GaAlNSb [Cc], (010) surface, 11.2 Å film by MS1 → conduction band minimum below the vacuum level 3.78 eV
Ba2MgP2 [Cmc21, No. 36], (100) face, 8.9 Å thick by HISS → conduction band minimum below the vacuum level 2.26 eV
RbNaS [P4/nmm, No. 129], (100) face, 7.0 Å thick by sX-LDA → conduction band minimum below the vacuum level 2.09 eV
La2AuP2O [C2/m, No. 12], (110) face, 8.0 Å thick by vdW-DF-C09 → conduction band minimum below the vacuum level 2.49 eV
Zr6PS9Te2, sheet, widely separated impurity pair by HSE06 → conduction band minimum below the vacuum level 4.82 eV
high-pressure UO3, (100) face, 10.4 Å thick by N12 → conduction band minimum below the vacuum level 5.19 eV
Ga3As2Sb [P31m, No. 157], (10-10) face, 18.5 Å thick by r²SCAN → conduction band minimum below the vacuum level 4.05 eV
Ba2CdP2 [Cmc21, No. 36], (100) face, 8.9 Å thick by BLYP → conduction band minimum below the vacuum level 1.71 eV
Ga5N2P3 [Imm2, No. 44], (100) face, 7.1 Å thick by LDA → conduction band minimum below the vacuum level 4.20 eV
TaWReS6 [Cm, No. 8], sheet, 1L nanosheet by r2SCAN+D3(BJ) → conduction band minimum below the vacuum level 4.50 eV
RbO2F2 [C2/m, No. 12], (010) face, 8.8 Å thick by optB86b-vdW → conduction band minimum below the vacuum level 5.41 eV
Cd2HgSeTe2 [Cm], (010) surface, 9.0 Å film by PBEsol → conduction band minimum below the vacuum level 4.17 eV
ordered Hg0.5Zn0.5Se0.5Te0.5 [Pmn21, No. 31], (100) face, 6.4 Å thick by LDA → conduction band minimum below the vacuum level 4.04 eV
FrCuO [Cmcm, No. 63], (100) face, 9.1 Å thick by HSE06 → conduction band minimum below the vacuum level 1.55 eV
monazite-type SrSeO4, (001) face, 3.5 Å thick by r²SCAN → conduction band minimum below the vacuum level 2.60 eV
Pb2SnS3 [Pmmn, No. 59], (010) face, 18.6 Å thick by BLYP → conduction band minimum below the vacuum level 2.87 eV
SrS2O6, sheet by PBEsol → conduction band minimum below the vacuum level 2.20 eV
4H-Ge [P63/mmc, No. 194], (10-11) face, 4.2-Å-thick slab passivated with hydrogen by r²SCAN → conduction band minimum below the vacuum level 3.06 eV
Y5SbBi4 [I4/m, No. 87], (100) face, 9.8 Å thick by r²SCAN → conduction band minimum below the vacuum level 3.97 eV
K2CdSbH [P21/m, No. 11], (010) face, 4.8 Å thick by r²SCAN → conduction band minimum below the vacuum level 1.26 eV
SrCuNiF6 [C2], (100) surface, 8.1 Å film by HSE06 → conduction band minimum below the vacuum level 4.22 eV
YInSe3 [P21/m], (010) surface, 8.3 Å film by HSE12 → conduction band minimum below the vacuum level 3.86 eV
BaScAuTe3 [Cmcm, No. 63], (110) face, 4.2 Å thick by HSEsol (remark: doubtful: the cells may differ in a second way, such as a distortion that only some of them made, so their differences needn't come from the stated change) → conduction band minimum below the vacuum level 3.62 eV
Cd2STe [Pmc21], (010) surface, 15.0 Å film by HISS+SOC → conduction band minimum below the vacuum level 4.10 eV